{"formula": "GaAs", "sg": "F-43m, cubic", "case": "ordered alloy with Mn substituting for 1 of 8 Ga atoms, neutral Ga₇MnAs₈ supercell, space group F-43m, uniaxial tension along [111], all other stress components relaxed", "xc": "PBEsol", "true tensile stress (at 1% tensile strain) [GPa]": 1.06, "true tensile stress (at 2.5% tensile strain) [GPa]": 2.54, "true tensile stress (at 5% tensile strain) [GPa]": 4.97, "true tensile stress (at 7.5% tensile strain) [GPa]": 7.23, "true tensile stress (at 10% tensile strain) [GPa]": 9.33, "true tensile stress (at 12.5% tensile strain) [GPa]": 11.1}
{"formula": "cubic LiF", "sg": "Fm-3m, cubic", "case": "[110] tensile deformation with full transverse and shear relaxation", "xc": "RPBE", "true tensile stress (at 1% tensile strain) [GPa]": 0.97, "true tensile stress (at 2.5% tensile strain) [GPa]": 2.28, "true tensile stress (at 5% tensile strain) [GPa]": 4.10, "true tensile stress (at 7.5% tensile strain) [GPa]": 5.51, "true tensile stress (at 10% tensile strain) [GPa]": 6.59, "true tensile stress (at 12.5% tensile strain) [GPa]": 7.34}